Computed values

r2SCAN+rVV10 run on Cs2C14As3 in P-1, #2 finished: maximum magnetic moment on an individual atom = 0.08 μB, spontaneous magnetization = 0.01 T, absolute spin polarisation at the Fermi level = 59 %
r2SCAN run on W22N23 in Cmmm, #65 finished: ρ = 14.02 g/cm³, decomposition energy (negative if stable) = 38 meV per atom, atomization energy per atom = 6.80 eV per atom, density of states at the Fermi energy = 0.26 per eV per atom
r2SCAN run on Hf5As4 in I4/m, #87 (remark: the magnetic order is undecided) finished: maximum magnetic moment on an individual atom = 0.16 μB, spontaneous magnetization = 0.04 T, absolute spin polarisation at the Fermi level = 9 %
r2SCAN run on D022 HfGa3, (112) face finished: NH3 adsorption energy ΔE_ads in the molecular state from r2SCAN = -1.05 eV
r2SCAN run on ordered Na1.5Li0.5WMo2Se4 in P-1, #2, (010) face finished: surface formation energy = 0.39 J/m2
HSE06 run on Tl6W2TeO18 in P2_1, #4 finished: theoretical band gap with SOC = 1.83 eV
r2SCAN run on WCo2Rh in Cmcm, #63 finished: ρ = 13.46 g/cm³, decomposition energy (negative if stable) = 64 meV per atom, atomization energy per atom = 5.73 eV per atom, density of states at the Fermi energy = 0.51 per eV per atom
HSE06 run on Ca2MnZr3O9 in P-3 finished: theoretical smallest direct gap = 4.90 eV
r2SCAN+rVV10 run on W6TeBr3Cl7 in R32, (10-14) surface finished: surface formation energy = 0.33 J/m2
HSE06 run on SrLu5Al5SiO18 in P2_1, #4 finished: theoretical bandgap = 7.48 eV
r2SCAN+U run on Mg3Mo7O24 in R3, #146 finished: net magnetic moment μ = 0.00 μB per atom
r2SCAN run on CuGe64 in R-3m, #166 finished: volume per atom = 22.8 A^3/atom
r2SCAN run on Ag2CdSiTeSe3 in Cm, #8, (010) face finished: surface formation energy = 0.38 J/m2
LDA run on TiCuSi in P4/nmm, #129, elements: metals finished: energy cost of the most favourable interchange of two atoms of different species = 1.74 eV
r2SCAN run on La2RuVO6 in P21/c finished: E_form = -2.86 eV per atom
r2SCAN+rVV10 run on Tc3Ge2As in Pnma finished: shear modulus μ = 93 GPa, E-modulus = 244 GPa
HSE06 with spin-orbit coupling where it matters, averaged at 300 K, over all directions run on Ag2HgSnTe2S2 in C2 finished: average effective mass of holes with the HSE06 hybrid functional = 0.51 m₀
r2SCAN+rVV10 run on Tl3GaTe4 in I-42m, #121, (310) face finished: surface formation energy = 0.38 J/m2
r2SCAN run on Fe2RuHg in P42/mcm finished: bulk elastic modulus = 143 GPa
r2SCAN+rVV10 run on CsNi27Ge9Te18 in P-6m2, #187 finished: elongation of the equilibrium crystal habit = 1, flatness of the minimum-surface-energy crystal shape = 7.31, area fraction of the dominant facet family in the Wulff shape = 75 %, surface energy weighted by Wulff facet area fractions = 0.22 J/m2, ΔEf (5 nm particle) = -0.170 eV per atom, sphericity of the Wulff shape = 0.53
G0W0 from r2SCAN run on Y3ScO6 in R3 finished: theoretical QP gap at the G0W0 level = 6.82 eV
r2SCAN+rVV10 run on CaAgSF in Pcca finished: ρ = 4.86 g/cm³, decomposition energy (negative if stable) = 13 meV per atom, atomization energy per atom = 4.58 eV per atom
r2SCAN run on LiYTe5 in Cmcm, #63 finished: volume per atom = 36.1 A^3/atom
r2SCAN run on orthorhombic NiSi in Pnma, #62, (111) face, spin polarization neglected finished: vacuum work function = 4.73 eV; vs experiment: NiSi (Pnma): work function = 4.84 eV (approximate value)